Calculated properties

Q: What does r2SCAN+D3(BJ)-ATM give for gold replacing copper (Au_{Cu}) in bismuth copper oxide Bi2CuO4 (space group I4/mmm) (1/5 substitution)?
A: The density of states within about 0.4 eV of the Fermi energy is 0.145 states/eV per atom.